InGaZnO4 in the amorphous phase, Zn atom (bonded to 4 O; 3.41 Å from the defect) at interstitial H (charge -1; as a hydroxyl; nearest metals Ga at 2.2 Å, Zn at 2.3 Å, Ga at 2.7 Å, Ga at 2.7 Å and In at 3.0 Å); LAK on r2SCAN geometries (remark: such values missed their lab check; a learned potential made the glass; metals trap two of the electrons, and in HSE06 such forms are almost never as stable as charge +1; the sign means little, as η is near 1); nuclear quadrupole coupling constant C_Q of ⁶⁷Zn -25.0 MHz